First-principles data

Crystal  Case  Theory  Remark  Result
β-Si<sub>3</sub>N<sub>4</sub> (0001) surface without adsorbates  surface Si atom (bonded to 3 N, and to N of the adsorbate; 0.1 Å below the adsorbate-free surface's top heavy atom) beside the adsorbed product of the step Hf(NEtMe)4 → Hf(NEtMe)3* + NEtMe*, surface coverage 0.67 nm⁻²  HSE06 ΔSCF on r²SCAN+rVV10 geometries  its lab check passed, but had no case like this; the surface is metastable, as it has a lower form; the product may have lower forms  Si 2p3/2 core-electron binding energy (CEBE) from the adsorbate-free substrate's vacuum level on a scale anchored to one measured line 106.18 eV; Si 2p3/2 CLS relative to the substrate component -0.63 eV
bare Si(100) p(2×2) surface with tilted dimers  Si atom (in SiH3; bonded to 3 H, and to Si of the surface) of reacted SiH4 (split into SiH3 (on Si) and H (on Si)), surface coverage 0.85 nm⁻²  PBEsol ΔSCF on r²SCAN+rVV10 geometries  its lab check passed, but had no case like this; other products may be lower  Si 2p3/2 core-electron binding energy (CEBE) from the adsorbate-free substrate's vacuum level on a scale anchored to one measured line 105.20 eV; Si 2p3/2 CLS relative to the substrate component 0.86 eV
(101) face of alpha-cristobalite (SiO<sub>2</sub>) bearing 4.9 silicon-bonded CH<sub>3</sub> groups per square nanometer  surface Si atom (bonded to 3 O, and to O of the adsorbate; 2.3 Å below the adsorbate-free surface's top heavy atom) beside reacted O3 (turned into CH3O3 (with CH3 from the slab, on Si)), surface coverage 0.61 nm⁻²  PBEsol ΔSCF on r²SCAN+rVV10 geometries  its lab check passed, but had no case like this; other products may be lower  Si 2p3/2 core-electron binding energy (CEBE) from the adsorbate-free substrate's vacuum level on a scale anchored to one measured line 107.43 eV; Si 2p3/2 CLS relative to the substrate component 0.21 eV
clean NiSi(010) (Pnma setting, b the shortest axis)  surface Si atom (bonded to 6 Ni, and to Zr of the adsorbate; 1.4 Å below the adsorbate-free surface's top heavy atom) beside intact adsorbed ZrCl4, surface coverage 0.89 nm⁻²  RPBE ΔSCF on r²SCAN+rVV10 geometries  its lab check passed, but had no case like this; the thin slab distorts; the surface is metastable, as it has a lower form; a bond of the surface opens  Si 2p3/2 BE (vs. E<sub>F</sub>, one-point calibration to experiment) 99.51 eV; Si 2p3/2 CLS relative to the substrate component -0.16 eV
uncovered (111) face of CoSi<sub>2</sub> with a terminal silicon–cobalt–silicon trilayer  surface Si atom (bonded to 3 Co and 2 Si, and to Al of the adsorbate; level with the adsorbate-free surface's top heavy atom; one of 2 alike) beside reacted AlMe2Cl (split into CH3AlCl (on Co and Si) and CH3 (on Si)), surface coverage 0.91 nm⁻²  PBEsol ΔSCF on r²SCAN+rVV10 geometries  its lab check passed, but had no case like this; other products may be lower  Si 2p3/2 BE (vs. E<sub>F</sub>, one-point calibration to experiment) 98.93 eV; Si 2p3/2 CLS relative to the substrate component -0.65 eV